DFT results

According to r2SCAN + transition-state theory with r2SCAN vibrations, the Si atom adsorbed on the Mo/Si-terminated C11b-MoSi2(110) surface (without surface reconstruction) (remark: this method missed its lab check on pure metals' adatoms; this ideal face wouldn't be stable in equilibrium) has a log10 of the defect's own diffusion coefficient in cm²/s at 300 °C (across [-110]) of -8.7.